Calculated properties

Pt₅Al (No. 123), neutral platinum-site vacancy (site 2 of 3), 54-atom supercell by HSE06 => DOS near E_F (about ±0.4 eV) 0.705 states/eV per atom
Ti₂ZrMoSe₈, atomically thin sheet by optPBE-vdW => DOS near E_F (about ±0.4 eV) 0.444 states/eV per atom, spin polarization near the Fermi level 16.29 %, maximum site-projected spin moment 1.255 μ_B
SnGeS2Se2 (P21/m), sheet, 3 layers by HISS (remark: doubtful) => E_vac − E_VBM 7.00 eV
Ti₄WN₅ (No. 69) by PBEsol => mean atomic volume 9.5 Å3/atom
Rb2CdSbH (P21/m), (010) surface, 4.7 Å film by HISS+SOC => electron affinity 1.20 eV
Ni₅SiSe₂ (No. 139) by SG4 => calculated energy gap 0.00 eV
Ca₄IrO₆ (No. 167), aluminum incorporated on the iridium sublattice, on 1 of 4 sublattice sites by r2SCANh (remark: doubtful: the cell isn't fully relaxed) => calculated largest gap near E_F 2.976 eV, calculated E_LUMO − E_HOMO 0.170 eV, net μ_spin per cell 4 μ_B, maximum site-projected spin moment 0.864 μ_B
Sc₆Cu₅Zn (No. 65) by PBEsol => B_0 96 GPa